Calculated properties

| Crystal | System | Functional | Remark | Result |
|---|---|---|---|---|
| bare monoclinic HfO2(-111) | one impact of a neutral 50 eV Ar atom, incident along the normal, aimed at a point 0.1 Å from the middle of the widest gap between the top atoms, on a line that passes 0.30 Å from O 2.0 Å below the top and 1.78 Å from Hf 1.5 Å below the top, slab at 0 K | r²SCAN molecular dynamics | one trajectory, not a mean | kinetic energy of all atoms neither sputtered nor reflected at the end of the run (285 fs) 14.31 eV; potential-energy increase ΔE$_{p}$ in the final frame, at 285 fs 25.12 eV; energy transferred to the surrounding solid, modelled by damping, over the full 285 fs trajectory 10.84 eV |
| reaction AlH2(Me-amd)* → AlH(Me-amd)* + H* on Ir(111) | Me-amd: N,N'-dimethylacetamidinate | RPBE//rev-vdW-DF2 | this method puts whole depositions too far uphill; a bond is so stretched that an adsorbate may be little more than its pieces | Δ$_{r}$E for separately adsorbed species 0.02 eV |
| amorphous In-Zn oxide (In:Zn = 5:1) | O atom (of a hydroxyl; neighbours Zn at 2.04 Å (which has 4 O), In at 2.20 Å (6 O), Zn at 2.25 Å (4 O); H at 0.965 Å; 0.97 Å from the defect) at interstitial H (charge +1; as a hydroxyl; nearest metals Zn at 2.6 Å, In at 2.7 Å, Zn at 2.8 Å, In at 2.9 Å and In at 3.2 Å) | LAK ΔSCF on r²SCAN geometries | a learned potential made the glass; without the cell's charged background, about 0.2 eV higher per unit of positive charge | O 1s BE shift vs. mean O BE of the defect-free film 2.39 eV |
| AlN(10-10), with one F on each top Al and one H on each top N, after replacing 2.2 N per nm² by 3 F each | 0.93 nm² cell | r²SCAN+rVV10 | a rebuilt layer, which a real surface needn't reach; from a provisional projection | average ICOHP of the F-Al bonds for added F coordinated to 2 Al -4.87 eV; mean BO(F–Al) by ICOBI, added F bonded to 2 Al 0.36 |